Simulation summary

## Br₄CsGa₂LiS₂ [P1, triclinic]
hybrid DFT (HSE06) results
calculated energy band gap: 4.34 eV

## F₈SSi [Cmm2, orthorhombic]
HSE06+D3 results
calculated energy band gap: 7.02 eV

## BeS₉Si₄ [P4₂/mnm, tetragonal]
DFT (r2SCAN) results
calculated energy band gap: 2.53 eV

## AlP (aluminum phosphide) [Ima2, orthorhombic]
DFT (r2SCAN) results
calculated energy band gap: 2.37 eV
experiment: AlP (F-43m): band gap 2.45 eV (300 K, indirect)

## NaO₈SbW₂ [P1, triclinic]
an optimally tuned hybrid with spin-orbit coupling results
calculated energy band gap: 4.40 eV

## MgAlBiTe (magnesium aluminum bismuth telluride) [R3m, rhombohedral]
hybrid DFT (HSE06) results
calculated energy band gap: 0.97 eV

## Ca2MgBe2P2S2 [P-3m1]
HSE06+D3 results
calculated energy band gap: 1.81 eV

## HgZn₃Te₄ (mercury zinc telluride) [Pmn2₁, orthorhombic]
DD-r2SCANH with spin-orbit coupling results
calculated energy band gap: 1.54 eV